compound	space group	method	colour CIELAB (L*)	colour CIELAB (a*)	colour CIELAB (b*)	colour CIELAB (C*)
orthorhombic AlHfSi	Cmcm	r2SCAN meta-GGA	75	0.00	-5	5
Pd3Hg	I4/mmm	r2SCAN meta-GGA	81	2	6	6
cubic ZnRuCoGe	F-43m	r2SCAN meta-GGA	78	2	7	7
tetragonal In4Au3PdBa2	P-4m2	r2SCAN meta-GGA	86	0.00	12	12